Within r2SCAN meta-GGA, In1 Ta3(211) in No. 223 is found to have an E$_{vac}$ − E$_F$ of 4.13 eV.

Within r2SCAN meta-GGA, Al2 O6 Se1 in No. 136 is found to have a crystal density of 4.76 g/cm^3, an E$_{hull}$ (compound itself excluded from the hull) of 27 meV atom⁻¹ and an atomisation energy per atom of 5.05 eV per atom.

ZrWO4 in I41/amd was studied in r2SCAN+U, where its average volume per atom equals 10.6 Å3/atom.

O8 Si2 V3(001) in No. 64 was studied in r2SCAN+rVV10, where its surface formation energy equals 2.31 J m-2.

Ba24TiV7O40 in I-4m2 was studied in r2SCAN+U (remark: the magnetic order is undecided), where its largest local moment equals 0.72 μ_B, its J$_s$ equals 0.01 T and its energy change from FM to the most stable non-FM ordering equals 0.0 meV per magnetic atom.

Sb1 Sc5 Te4 in No. 166 was studied in r2SCAN+rVV10, where its average volume per atom equals 25.3 Å3/atom.

Bi2 Se1 in No. 164 was studied in r2SCAN+D4, where its average volume per atom equals 32.1 Å3/atom.

Tc2P3 in C2/m was studied in r2SCAN meta-GGA, where its bulk modulus B$_0$ equals 195 GPa.

Within r2SCAN+rVV10, an interstitial O atom ($\mathrm{O_{i}}$) in Sb1 Sc5 Te5 in No. 12 is found to have an interstitial oxygen binding energy of 3.49 eV, a relaxation volume of one O interstitial of 8.9 Å^3 and a M$_{tot}$(host cell + one O atom) − M$_{tot}$(host cell) of 0.00 μ_B.

Within r2SCAN+rVV10, Hg1 Si1 Te4 Tl2(310) in No. 121 is found to have a surface formation energy of 0.36 J m-2.

The (201) surface of Ti2Si in I4/mcm was studied in GGA-PBEsol, where its surface formation energy equals 2.55 J m-2.

tetradymite-type Sb$_2$Te$_2$Se in No. 166 was studied in optB86b-vdW, where its formation energy equals -0.18 eV per atom.

Within r2SCAN meta-GGA, Fe6 Ge1 V1 in No. 123 is found to have a crystal density of 7.92 g/cm^3, an E$_{hull}$ (compound itself excluded from the hull) of 48 meV atom⁻¹, an atomisation energy per atom of 4.64 eV per atom and a density of states at the Fermi level of 0.78 per eV per atom.

Within HSE06 hybrid DFT, cadmium thiogermanate in No. 9 is found to have a calculated smallest valence-to-conduction band separation at the same k-point of 2.44 eV and a calculated band gap including spin-orbit coupling of 2.43 eV. Measurements on it find a band gap of 2.49 eV (single crystal, direct, photocurrent quantum yield spectra) and a band gap of 2.52 eV.

α-hafnium oxide phosphate was studied in the study of doping limits (r2SCAN, against HSE06's band edges), where its n-type Fermi-level pinning position below the conduction band edge equals 1.34 eV and its p-type doping limit above the VBM equals 0.86 eV.

zircon-type yttrium arsenate in No. 141 was studied in HSE06 with spin-orbit coupling where it matters, over all directions, where its electron effective mass m* equals 0.48 mₑ.

HgH10C6O2 in P21/c was studied in HSE06 hybrid DFT, where its calculated E$_g$ equals 4.32 eV.

gold diantimonide in No. 205 was studied in r2SCAN meta-GGA, where its rigidity modulus equals 30 GPa and its Young's modulus equals 79 GPa.

Ba7 Cr1 O16 Sr8(111) in No. 12 was studied in r2SCAN meta-GGA, where its surface formation energy equals 0.49 J m-2.

Al1 As4 In3 in No. 215 was studied in PBEsol-1/2, where its difference between the minimum direct gap and the fundamental gap in PBEsol-1/2 equals 0.00 eV.

Within r2SCAN meta-GGA, Ag1 La1 Mg1 in No. 189 is found to have a formation energy of -0.27 eV per atom.

Substitutional Ag on the Zn site (AgZn) in 15R-zinc sulfide was studied in r2SCAN, against HSE06's band edges, where its acceptor ionisation energy (E$_A$ − E$_V$) equals 0.96 eV and its deepest defect level measured from the nearest band edge equals 0.96 eV.

Within GGA-PBEsol, Cu1 Mg4 Ni1 in No. 180 (compare: mixture) is found to have a V$_0$ (PBEsol) of 17.09 Å3/atom and a formation energy calculated with the PBEsol functional of -0.124 eV per atom.

Cs1 Hg1 Lu1 Te3 in No. 63 was studied in HSE06 hybrid DFT, where its calculated smallest valence-to-conduction band separation at the same k-point equals 1.67 eV.

Ce2 In1 O2 in No. 139 was studied in HSE06 hybrid DFT, where its formation energy equals -2.56 eV per atom.

Within the study of doping limits (r2SCAN, against HSE06's band edges), chalcopyrite BeSnP$_2$ is found to have an n-type Fermi-level pinning position below the conduction band edge of -0.018 eV and a p-type doping limit above the VBM of -0.07 eV.

Ba1 Cr1 F4 in No. 140 was studied in GGA-PBEsol, where its formation energy equals -3.04 eV per atom.

Within r2SCAN meta-GGA, Ca3 In2 O6(101) in No. 139 (remark: the crystal distorts in a learned potential) is found to have a χ (semilocal DFT) of 2.93 eV and a semi-local DFT ionization potential (IP) of 4.50 eV.

Within r2SCAN meta-GGA, a neutral Sn vacancy in PtGaSn in F-43m is found to have a change in net magnetic moment per vacancy of 0.00 μ_B.

Within r2SCAN meta-GGA, clinopyroxene cobalt metagermanate is found to have a Wulff shape elongation of 1.32, an equilibrium morphology flatness of 1.099, a proportion of the equilibrium particle surface occupied by the dominant facet type of 53 %, a Wulff-averaged surface energy of 0.98 J m-2 and a nanoparticle formation energy (size 5 nm) of -1.446 eV per atom.

Be3 Co1 in No. 139 (double counting: fixed, kelvin: 600) was studied in r2SCAN+DMFT at 600 K with a fixed double counting, where its proportion of states on the magnetic ions at the poorer edge of the DMFT band gap, defined as 0 if the gap is absent or set by a broad band equals 0.00 %.

Lu2 O4 Pd1 in No. 64 was studied in GW (G0W0 from r2SCAN), where its calculated E$_g$ equals 1.98 eV.